Crystal & Symmetry & Case & Functional & Result \\
\hline
ordered Ba$_{0.5}$Sr$_{0.5}$Zn & P4/mmm & V$_\text{Ba}^{0}$, 32-atom cell, from the pure elements & MACE-MPA-0 (machine-learned potential) & formation enthalpy 1.54 eV \\
CaLaNi4In2 & Pmm2 & - & BEEF-vdW & density of electronic states g(E) within roughly 0.4 eV on either side of the Fermi level 0.742 states/eV per atom \\